DFT results

compound & case & theory & remark & result \\
\hline
COS adsorbed on bare Ru(0001) & coverage 0.99 per nm², intact & r2SCAN+rVV10 & at best metastable, as a reacted form is lower in r2SCAN+rVV10 & net Bader charge on the adsorbate -0.02 e; work function change on adsorption -0.41 eV \\
lone N atom on a substrate-free monolayer of hexagonal BN with one vacant B site & at its landing spot on the sheet & r2SCAN+rVV10 & - & theoretical gap between the filled and empty levels at Γ (in a periodic sheet of 71 atoms) 3.90 eV \\
2×1-reconstructed Si(001) with rebonded SB steps, otherwise H-terminated & reaction SiHCl3(g) → SiCl3* + H* (dissociative adsorption) at two neighbouring rebonded atoms at a step's foot (bare Si and bare Si), cell cross-section 4.73 nm² parallel to the surface & transition-state theory on rev-vdW-DF2//r2SCAN+rVV10 & r2SCAN+rVV10 missed its lab check on barriers & log10 of the rate of crossing the barrier in s⁻¹ (from the gas at 1 Torr, per free site, 600 °C) 4.3; log10 of the rate of crossing the barrier in s⁻¹ (from the gas at 1 Torr, per free site, 800 °C) 3.9; log10 of the rate of crossing the barrier in s⁻¹ (from the gas at 1 Torr, per free site, 1000 °C) 3.7 \\
amorphous oxide with a metal composition of In:Ga:Zn = 2:1:1 & Ga atom (with a share of the trapped electrons; neighbours O at 1.84, 1.87 and 1.93 Å; nearest metal In at 2.81 Å; 1.62 Å from the defect) at an O vacancy (charge 0; the missing O was bonded to 2 In and 1 Ga; nearest metals Ga at 1.6 Å, In at 1.9 Å, In at 2.6 Å, Zn at 2.7 Å and Zn at 2.9 Å) & r2SCAN meta-GGA & a learned potential made the glass & gain of s electrons in the atom's sphere (relative to the same atom without the defect) 0.07 \\
Cl-terminated m-HfO₂(1̄11) (9.2 Cl nm⁻²) & reaction Hf* + 4 Cl* + en(g) → Hf vacancy + HfCl4(en)(g) (en = ethylenediamine) at a top Hf atom (originally bonded to 4 O and 3 Cl), simulation cell with a 1.31 nm² cross-section parallel to the surface & r2SCAN+rVV10 & not checked against measurements; includes the strain of a crowded layer; may include a rearrangement of the surface & overall reaction energy per atom removed -0.61 eV \\
interstitial C in a stack of amorphous Al2O3 between Mo(110) electrodes with 6.2 more O per nm² & in the electrode's outer plane at interface 1, 8.9×10¹³ per cm² & GGA-PBEsol & one site in one model; only its sign was checked against measurements & shift of the electron barrier (positive if the effective work function rises) 0.17 eV \\
Nb(OEt)5 adsorbed on bare Cu(111) & adsorbed without dissociation, 0.67/nm² & rev-vdW-DF2 & - & shortest bond from adsorbate Nb to surface Cu 3.03 Å \\
gas-phase dissociation In(CH2Ph)Cl2⁻ → InCl2⁻ + CH2Ph & - & ωB97M-V//ωB97X-D3(BJ) & not checked against measurements & dissociation energy at 0 K 0.72 eV \\
reaction Ni(iPr-dad)* → Ni* + iPr-dad* on Ni/Si-terminated NiSi(111) & iPr-dad: 1,4-diisopropyl-1,4-diazabutadiene & harmonic transition-state theory on r2SCAN+rVV10//rev-vdW-DF2 & the same calculation in rev-vdW-DF2 missed its lab check on barriers; the barrier may be too low, as DFT didn't follow the whole path; the barrier may be far too high, as the path may not begin at the reactant's lowest pose & log10 of the forward rate constant in s⁻¹ (200 °C) 1.2; log10 of the forward rate constant in s⁻¹ (300 °C) 3.3; log10 of the forward rate constant in s⁻¹ (400 °C) 4.7 \\
an isolated pair of neutral Hg atoms & lowest electronic state found, classical scattering by the repulsive part of the potential, by centre-of-mass energy & scalar-relativistic LDA & not checked against measurements & momentum-transfer cross section (at 100 eV) 6.24 Å²; momentum-transfer cross section (at 300 eV) 4.11 Å²; momentum-transfer cross section (at 1000 eV) 2.41 Å²; momentum-transfer cross section (at 3000 eV) 1.39 Å² \\
the gas-phase abstraction BBr3 + SiCl3 → BBr2 + SiBrCl3 & - & CCSD(T)//ωB97X-D3(BJ) & - & reaction enthalpy at 298 K 28.0 kJ/mol \\
free-standing (100)-cut slab of CaF₂-type CeO₂ (Fm-3m) containing 6 cation planes & 3 H₂O(ads) per side per cell, cell area 29 Å² & PBEsol on r2SCAN+rVV10 geometries & not checked against measurements & energy relative to the bulk cubic (fluorite, Fm-3m) phase and free H2O at 0 K -99.9 meV per cation \\
SiCl₃CH₂CHCH₂* → CH₂CHCH₂* + SiCl₃* step on the Si-terminated IrSi(011) surface, indexed with b < a < c & - & rev-vdW-DF2 & not checked against measurements & reaction energy (each species adsorbed separately) -1.19 eV \\
Si adatom on Si-terminated fluorite CoSi2(111) & unreconstructed surface, lowest-energy termination & r2SCAN meta-GGA & not checked against measurements; its lowest form is Si on Co's site plus Co adatom; the vibrations may not be converged with the k-points; this ideal face wouldn't be stable in equilibrium & Vineyard attempt frequency 570 THz \\
gas-phase dissociative electron attachment e⁻ + BH2(NMe2) → BH(NMe2) + H⁻ & - & ωB97M-V//ωB97X-D3(BJ) & not checked against measurements & thermochemical threshold energy at 0 K 3.82 eV \\
amorphous oxide with a metal composition of In:Ga:Zn = 1:3:2 & O atom (bonded to 1 In and 2 Ga at 1.86 to 2.15 Å), defect-free, melt-quenched sample 1 & r2SCAN meta-GGA & such values missed their lab check; a learned potential made the glass & quadrupole coupling C_Q of ¹⁷O 5.79 MHz; field-gradient asymmetry η 0.40 \\